Simulation summary

compound, symmetry, case, functional, remark, total spin moment per cell [Bohr magnetons], largest single-site spin moment (m_max) [Bohr magnetons]
ScInAl2N4, P3m1, "neutral N vacancy (next to 3 Al and 1 In), 32-atom cell", TPSS, doubtful, 0.242, 0.013
ordered TiBr0.5I2.5, #38, "Se replacing I (site 2 of 3), on 1 of 20 sublattice sites", r2SCAN+D3(BJ)-ATM, "doubtful: the cells may differ in a second way, such as a distortion that only some of them made, so their differences needn't come from the stated change", 3, 0.891
Ca2CoTeO6, P21/c, "neutral O vacancy (site 3 of 3), 40-atom cell", DFT (PBEsol), -, 12, 2.489
Ga3NAs2, #25, "neutral missing N atom, supercell of 24 atoms", DFT (PBEsol), doubtful, 0.332, 0.032